With r2SCAN+U, we obtain for NiCo$_{2}$Ti$_{3}$(PO$_{4}$)$_{6}$ [R3] an electron band mass of 24.00 m0.
Calculations on recoil-free γ-ray resonance absorption by antimony-121 in BaSbSe$_{2}$F [P$\bar{1}$] with r2SCAN+rVV10 yield an average isomer shift relative to InSb of -3.94 mm/s.
Calculations on NaCaIrH6 [F-43m] with DFT-r2SCAN yield a bulk modulus K of 47 GPa.
With r2SCAN+rVV10 shifted to the HSE06 gap, we obtain for SnGeS$_{3}$ [P2$_{1}$/c] a refractive index at 589 nm nearly parallel to a* of 2.87, a principal index of refraction at λ = 589 nm with vibration direction 8° from c of 2.97 and a refractive index n along [010] at λ = 589 nm of 3.05.
Calculations on manganese aluminum germanide [Pnma] with DFT-r2SCAN yield a plasma frequency ω$_{p}$ of 3.88 eV, an rms electron group velocity at E$_{F}$ of 4.78 ×10⁵ m/s, a product of electrical resistivity ρ and carrier mean free path λ of 16.7 ×10⁻¹⁶ Ω m², an ω$_{p}$,min of 2.75 eV, a maximum Drude plasma frequency of 5.05 eV and a best-axis ρλ of 10.6 ×10⁻¹⁶ Ω m².
With DFT-r2SCAN, we obtain for KNa$_{2}$CuH$_{4}$ [I$\bar{4}$] a formation energy relative to the convex hull of 89 meV atom⁻¹, a cohesive energy per atom of 2.18 eV atom⁻¹ and a ρ of 2.08 g/cc.
Calculations on C$_{7}$H$_{15}$BF$_{3}$N$_{3}$O$_{3}$S [P$\bar{1}$] with r2SCAN+rVV10 shifted to the HSE06 gap yield a n$_{∞}$ of 1.59, a high-frequency dielectric constant ε$_{∞}$ of 2.51, a n at 589 nm of 1.60, a static electronic birefringence of 0.112, a Δn at 589 nm of 0.121 and a reciprocal dispersive power of 52.
With DFT-r2SCAN, we obtain for RuRhPt [Imm2] a heat of formation of -0.01 eV atom⁻¹.
Calculations on Fe$_{2}$Rh$_{2}$Pt$_{5}$ [Fmmm] with DFT-r2SCAN yield a mean Fe Bader volume of 9.6 Å³, a mean Rh Bader volume of 14.2 Å³ and a mean Pt Bader volume of 16.5 Å³.
With DFT-HSE06, we obtain for YPd4Au3O12 [Im-3] a theoretical fundamental gap including spin–orbit effects of 0.00 eV.
Calculations on Au$_{4}$Al [Cmmm] with DFT-r2SCAN (remark: metallic, and in good metals electrons carry most of the heat) yield a B/G ratio of 7.90, a longitudinal acoustic velocity of 3.16 km s⁻¹, a shear wave velocity of 1.04 km s⁻¹, an average sound velocity of 1.18 km s⁻¹, a θ$_{Debye}$ of 134 K and a κ$_{ph}$,min of 0.42 W/mK.
With DFT-r2SCAN, we obtain for dinickel silicide [Cmcm] a plasma frequency ω$_{p}$ of 4.27 eV, an rms electron group velocity at E$_{F}$ of 3.60 ×10⁵ m/s, a product of electrical resistivity ρ and carrier mean free path λ of 11.4 ×10⁻¹⁶ Ω m², an ω$_{p}$,min of 3.55 eV, a maximum Drude plasma frequency of 4.61 eV and a best-axis ρλ of 10.5 ×10⁻¹⁶ Ω m². In experiments on Ni2Si (Pnma), the plasma energy is 2.4 eV (optical).